1. NiAs-type VS: vdW-DF2 density of states within about 0.2 eV of the Fermi energy 1.047 states/eV per atom, mean carrier speed at the Fermi energy 2.780 10⁵ m/s